* interstitial O near the Al2O3/Ge(001) interface, 0.1 Å into the amorphous Al2O3 from interface 2, the lower (001) face of Ge against Al2O3, bonded to 1 Al + 2 Ge at charge 0, bonded to 2 Ge at charge -2: TASK (remark: one site in one model; includes a wider rearrangement of the stack; its rebonding leaves an atom further out short of a bond; the defect moves or rebonds away from this site; not converged with the cell's size; the same calculation in HSE06 missed its lab check) effective correlation energy U_eff at charge state -1 -1.65 eV
* N_O near the a-Al2O3/a-InGa3Zn2O8 interface, 6.3 Å deep in the a-InGa3Zn2O8 layer measured from interface 1, bonded to 1 Ga, 2 In and 1 Zn: HISS (remark: one site in one model; includes a wider rearrangement of the stack; a lower state of another sort isn't counted; not converged with the cell's size; an unsure charge correction; its depth differs with its charge; the same calculation in HSE06 missed its lab check) effective correlation energy U_eff at charge state +3 1.04 eV
* Zn_Si near the a-SiO2/a-InGaZnO4 interface, 2.3 Å from interface 1 in a-SiO2, coordinated by 4 O: TASK (remark: one site in one model; includes a wider rearrangement of the stack; involves a charge at which the stack's own anions bond to each other; not converged with the cell's size; the same calculation in HSE06 missed its lab check) effective correlation energy U_eff at charge state +1 0.37 eV, effective correlation energy U_eff at charge state 0 0.70 eV, effective correlation energy U_eff at charge state -1 0.40 eV
* one N atom replacing one O atom in amorphous Ga-Zn oxide (Ga:Zn atomic ratio 1:1), substitution at O sites coordinated to 2 Ga and 1 Zn, mean of 7 sites: HSE06 (remark: a learned potential made the glass; not checked against measurements, and a related check on crystals missed; a single hole may be bound too weakly) effective electron–electron correlation energy U 0.56 eV
* Cu_i near the a-Al2O3/a-InGaZnO4 interface, depth of 1.2 Å in amorphous InGaZnO4 from interface 1, 4 O neighbor(s) in charge state +3, 3 O neighbor(s) in charge state +1: HISS (remark: one site in one model; not converged with the cell's size) effective correlation energy U_eff at charge state +2 2.34 eV
* Cu on Si's site near the interface of pseudomorphic Si0.75Ge0.25 on Si(001), Si0.75Ge0.25 side of interface 1, depth 2.0 Å, 4 Si first neighbours: HISS (remark: one site in one model) effective correlation energy U_eff at charge state 0 0.36 eV, effective correlation energy U_eff at charge state -1 0.52 eV, effective correlation energy U_eff at charge state -2 0.45 eV
* O vacancy near the interface between monoclinic HfO2(001) and amorphous SiO2, HfO2 on top, interface 2 + 0.8 Å into m-HfO2, 2 hafnium neighbours: HSE06 (remark: one site in one model; a lower state of another sort isn't counted; this method missed its lab check) effective correlation energy U_eff at charge state +1 0.55 eV
* Zn_Hf near the a-HfO2/a-InGa3Zn2O8 interface, 0.9 Å from interface 2 in a-HfO2, coordinated by 6 O: r2SCAN (remark: one site in one model; involves a charge at which the stack's own anions bond to each other; the same calculation in HSE06 missed its lab check) effective correlation energy U_eff at charge state -1 -0.14 eV
* an Al vacancy near the interface of pseudomorphic Al0.5Ga0.5N on GaN(0001), 4.1 Å into the Al0.5Ga0.5N from interface 1, the Ga face, (0001), of GaN against Al0.5Ga0.5N, at a site bonded to 4 N: r2SCAN (remark: one site in one model; the defect moves or rebonds away from this site; a broken-symmetry spin state; the same calculation in HSE06 missed its lab check) effective correlation energy U_eff at charge state +1 0.23 eV
* Sb on Si's site near the interface of SiO2 on Si(001) (model 3), 1.2 Å from interface 2 in a-SiO2, coordinated by 4 O: HSE06 (remark: one site in one model; includes a wider rearrangement of the stack; not converged with the cell's size; this method missed its lab check) effective correlation energy U_eff at charge state 0 0.34 eV
* N vacancy near the interface of SiO2 on Si3N4 (model 2), 4.9 Å from interface 2 in a-Si3N4, coordinated by 3 Si: TASK (remark: one site in one model; the carrier is trapped on other atoms nearby; its rebonding leaves an atom further out short of a bond; the same calculation in HSE06 missed its lab check) effective correlation energy U_eff at charge state +2 -0.74 eV
* silicon monovacancy near the interface of Si2N2O with the (001) face of silicon, 0.9 Å into the Si from interface 2, at a site bonded to 1 N + 1 O + 2 Si: HISS (remark: one site in one model; includes a wider rearrangement of the stack; the carrier is trapped on other atoms nearby; a broken-symmetry spin state; the same calculation in HSE06 missed its lab check) effective correlation energy U_eff at charge state -1 0.62 eV
* regular O atom (as a self-trapping site) near the interface of amorphous HfO2 on amorphous InGaZn4O7, 3.7 Å from interface 1 in a-HfO2, coordinated by 2 Hf: HSE06 (remark: one site in one model; this method missed its lab check) effective correlation energy U_eff at charge state +1 -0.07 eV
* interstitial H near the interface of HfO2/SiO2 on Si(110), Δz = 6.5 Å into Si from interface 1 (top (110) face, Si against SiO2), 2 Si bonded in the +1 state, 1 Si in the -1 state: HISS (remark: one site in one model; the same calculation in HSE06 missed its lab check) effective correlation energy U_eff at charge state 0 -0.37 eV
* interstitial H near the interface of SiO2 on the polar faces of 4H-SiC (model 3), 5.0 Å into the amorphous SiO2 from interface 1, the Si face, (0001), of 4H-SiC against SiO2, bonded to 1 O at charge +1, bonded to 1 Si at charge -1: TASK (remark: one site in one model; the same calculation in HSE06 missed its lab check) effective correlation energy U_eff at charge state 0 -0.68 eV
* near-interface H_i at the Al0.25Ga0.75N(0001)/Al2O3 interface, 5.0 Å into the Al0.25Ga0.75N from interface 2, the N face, (000-1), of Al0.25Ga0.75N against Al2O3, bonded to 1 N at charge +1, bonded to 1 Al + 2 Ga at charge -1: HISS (remark: one site in one model; the same calculation in HSE06 missed its lab check) effective correlation energy U_eff at charge state 0 -1.99 eV
* interstitial O near the interface of amorphous HfO2 on amorphous Al2O3, 5.1 Å into the amorphous Al2O3 from interface 2, bonded to 2 O at charge +2, bonded to 3 Al at charge -2: r2SCAN (remark: one site in one model; includes a wider rearrangement of the stack; the defect moves or rebonds away from this site; not converged with the cell's size; the same calculation in HSE06 missed its lab check) effective correlation energy U_eff at charge state -1 -1.24 eV
* interstitial H near the h-BN/monolayer WSe2 interface, 3.3 Å into the h-BN from interface 2, bonded to 1 N at charge +1, bonded to 2 B at charge -1: TASK (remark: one site in one model; includes a wider rearrangement of the stack; not converged with the cell's size; the same calculation in HSE06 missed its lab check) effective correlation energy U_eff at charge state 0 -1.80 eV
* Ga vacancy near the GaN(0001)/Al2SiO5 interface, depth 0.8 Å in GaN, interface 1 = Ga-polar (0001) GaN meeting Al2SiO5, 3 N + 1 O nearest neighbours: HISS (remark: one site in one model; the same calculation in HSE06 missed its lab check) effective correlation energy U_eff at charge state -2 0.74 eV
* Ga_i near the a-HfO2/a-In3GaZn2O8 interface, 3.5 Å into the amorphous HfO2 from interface 1, bonded to 5 O at charge +3, bonded to 1 Hf + 3 O at charge +1: r2SCAN (remark: one site in one model; not converged with the cell's size; the same calculation in HSE06 missed its lab check) effective correlation energy U_eff at charge state +2 -0.99 eV
* N on O's site near the interface of SiO2 on the polar faces of Al0.25Ga0.75N, 2.2 Å into the amorphous SiO2 from interface 1, the metal face, (0001), of Al0.25Ga0.75N against SiO2, at a site bonded to 2 Si: HISS (remark: one site in one model; includes a wider rearrangement of the stack; the same calculation in HSE06 missed its lab check) effective correlation energy U_eff at charge state +1 0.41 eV, effective correlation energy U_eff at charge state 0 0.39 eV, effective correlation energy U_eff at charge state -1 3.56 eV
* self-trapped holes (a peroxide at charge +2) in amorphous InGaZnO4 (cooled at 270 K/ps), on atoms within a few Å of an O site at the VBM, initial bond lengths O–Zn 1.94, 1.99, 2.00 Å and O–In 2.22 Å: r2SCAN (remark: a learned potential made the glass; not checked against measurements, and a related check on crystals missed; a single hole may be bound too weakly; one site in one model; includes a lasting rearrangement of the glass) effective electron–electron correlation energy U -0.27 eV
* O vacancy near the a-Al2O3/ZnO(11-20) interface, 5.3 Å from interface 1 in a-Al2O3, coordinated by 3 Al: TASK (remark: one site in one model; includes a wider rearrangement of the stack; not converged with the cell's size; a lower structure may be missing; the same calculation in HSE06 missed its lab check) effective correlation energy U_eff at charge state +1 -1.90 eV
* oxygen vacancy (V_O) close to the interface between amorphous HfO2 and amorphous In2O3, a-In2O3 side, 0.6 Å from interface 1, local coordination 1 Hf + 2 In: HISS (remark: one site in one model; a lower state of another sort isn't counted; a lower structure may be missing; the same calculation in HSE06 missed its lab check) effective correlation energy U_eff at charge state +1 -1.02 eV
* In vacancy near the heterointerface of In0.5Ga0.5As grown pseudomorphically on InP(001), In0.5Ga0.5As side of interface 1, depth 8.1 Å, 4 As first neighbours: r2SCAN (remark: one site in one model; the defect moves or rebonds away from this site; the same calculation in HSE06 missed its lab check) effective correlation energy U_eff at charge state -1 0.24 eV
* interstitial hydrogen near the SiO2-on-Si0.5Ge0.5(001) interface, Si0.5Ge0.5 strained to Si, depth of 0.4 Å in amorphous SiO2 from interface 2, 1 Si neighbor(s) in charge state +1, 1 Si neighbor(s) in charge state -1: r2SCAN (remark: one site in one model; includes a wider rearrangement of the stack; its rebonding leaves an atom further out short of a bond; its depth differs with its charge; the same calculation in HSE06 missed its lab check) effective correlation energy U_eff at charge state 0 0.28 eV
* O_i near the a-Al2O3/a-In3GaZn2O8 interface, 1.4 Å into the amorphous Al2O3 layer from interface #2, charge-+2 geometry bonded to 1 Al + 2 O, charge--2 geometry bonded to 3 Al + 1 In: TASK (remark: one site in one model; the same calculation in HSE06 missed its lab check) effective correlation energy U_eff at charge state +1 0.50 eV, effective correlation energy U_eff at charge state 0 1.52 eV
* nitrogen substituting for oxygen in amorphous indium gallium zinc oxide (In:Ga:Zn = 2:2:1), O site, d(Ga–O) = 1.86, 1.92 Å and d(In–O) = 2.17 Å in the defect-free cell: HISS (remark: a learned potential made the glass; not checked against measurements, and a related check on crystals missed; a single hole may be bound too weakly; one site in one model) effective electron–electron correlation energy U 0.33 eV
* O vacancy near the a-Al2O3/SnO(001) interface, 3.8 Å from interface 2 in a-Al2O3, coordinated by 3 Al: TASK (remark: one site in one model; a nearby site is lower; a lower state of another sort isn't counted; not converged with the cell's size; a lower structure may be missing; the same calculation in HSE06 missed its lab check) effective correlation energy U_eff at charge state +1 0.87 eV
* an O vacancy near the interface of amorphous SiO2 on β-Ga2O3(-201), 1.0 Å into the β-Ga2O3 from interface 1, at a site bonded to 3 Ga + 1 Si: HISS (remark: one site in one model; not converged with the cell's size; the same calculation in HSE06 missed its lab check) effective correlation energy U_eff at charge state +1 -0.47 eV
* O_i in a-In-Zn-O (In:Zn = 1:1), site whose q = 0 relaxed structure is a peroxide, cation distances 1.96 Å (Zn) and 2.09 Å (Zn) for one O, 2.06 Å (Zn) and 2.13 Å (In) for the other: r2SCAN (remark: a learned potential made the glass; not checked against measurements, and a related check on crystals missed; a single hole may be bound too weakly; one site in one model) effective electron–electron correlation energy U -0.10 eV
* Ga_As near the interface of Al2O3-capped, cation-terminated In0.5Ga0.5As(001), at 5.0 Å into In0.5Ga0.5As off interface 1, the cation-terminated In0.5Ga0.5As (001) upper face bordering Al2O3, with bonds to 2 Ga and 2 In: r2SCAN (remark: one site in one model; the same calculation in HSE06 missed its lab check) effective correlation energy U_eff at charge state 0 0.94 eV, effective correlation energy U_eff at charge state -1 0.36 eV